Calculated properties

- Nb$_2$Se$_2$S (space group No. 11): r2SCAN meta-GGA (remark: the magnetic order is undecided) magnetic moment 0.02 μB per atom
- LiRuO2 (space group Pnnm): r2SCAN meta-GGA bulk modulus 210 GPa
- YLa$_3$O$_6$ (space group No. 206): HSE06 hybrid DFT mean atomic volume 17.4 Å³/atom
- W$_4$Hf$_9$Se (space group No. 194): r2SCAN meta-GGA E$_f$ -0.27 eV per atom
- Al$_2$Ca$_3$O$_6$ (space group No. 139): Boltzmann equation in r2SCAN+rVV10 proportion of κ$_L$ due to wave-like phonon tunnelling at 300 K (Boltzmann equation, r2SCAN) 9.93 %, κ$_L$,max/κ$_L$,min at 300 K (r2SCAN, BTE) 1.81, minimum over directions of the lattice thermal conductivity (LTC) at 300 K using r²SCAN with a dispersion correction 5.08 W m⁻¹ K⁻¹, mean relative spectral width of the phonon modes at 300 K from Boltzmann transport theory at the r²SCAN level 2.42 %, mean κ$_{lat}$ at T = 300 K obtained by solving the phonon Boltzmann equation with r2SCAN force constants 7.81 W m⁻¹ K⁻¹
- Ag$_3$MgLi(20-1) surface (space group No. 11): r2SCAN meta-GGA work function φ 3.98 eV
- YPd2Ga (space group Pnma): r2SCAN meta-GGA mean atomic volume 18.2 Å³/atom
- Cu$_5$Na$_2$Ge$_4$O$_{14}$ (space group No. 2): r2SCAN+U E$_f$ -1.49 eV per atom
- InCdSbTe (space group No. 160): HSEsol E$_f$ -0.35 eV per atom
- Cu$_2$GdNaF$_8$ (space group No. 97): r2SCAN+U (remark: the magnetic order is undecided) maximum on-site magnetic moment 6.87 μ_B, spontaneous magnetization 0.39 T, energy gain of the FM state over the most stable alternative spin configuration -2 meV per magnetic atom
- VMgLiO$_4$ (space group No. 63): r2SCAN+rVV10 highest Γ-point phonon frequency without LO–TO splitting 922 cm-1, dominant Raman peak position (700–1400 cm⁻¹ window) 899 cm-1, Raman scattering efficiency of the strongest peak in the 700–1400 cm⁻¹ range 185.3 10⁻⁹ per cm and steradian, integrated intensity of the strongest Raman peak between 700 and 1400 cm⁻¹ relative to the whole spectrum 35 %, total Raman scattering efficiency in the 700–1400 cm⁻¹ range (excluding LO modes) 271.6 10⁻⁹ per cm and steradian
- BeMo$_2$B(104) surface (space group No. 38): r2SCAN meta-GGA specific surface energy 3.48 J m-2
- Sb$_2$AsSe$_2$ (space group No. 12): r2SCAN+D4 mass density 5.90 g cm⁻³, E$_{hull}$ (compound itself excluded from the hull) -3 meV atom⁻¹
- Nb$_2$TaB$_4$ (space group No. 71): r2SCAN meta-GGA magnetic moment 0.00 μB per atom
- YMgCo2Ni2 (space group Imm2): r2SCAN meta-GGA magnetic moment 0.57 μB per atom
- Pd$_5$Te$_2$(40-1) surface (space group No. 12): r2SCAN+rVV10 work function φ 4.79 eV